DFT results

* polar orthorhombic HfO2 (space group No. 29), O-site vacancy (V(O)), O site type: 4 × Hf at mean 2.18 Å, spin polarization 1 μB at q = +1 and 0 μB at q = 0, metastable minimum used for q = +1: HSE06 + one-dimensional multiphonon theory (remark: other routes probably dominate; depends on where the coupling is taken; such values missed their lab check badly, and real capture can be far faster) direct multiphonon capture cross-section at 300 K (electron capture at charge +1) 8.4e-18 cm², direct multiphonon capture cross-section at 150 K (electron capture at charge +1) 2.3e-18 cm², direct multiphonon capture cross-section at 450 K (electron capture at charge +1) 3.3e-17 cm², direct multiphonon capture coefficient at 300 K (electron capture at charge +1) 7.1e-11 cm³/s, activation energy of the capture cross-section near 300 K (electron capture at charge +1) 0.08 eV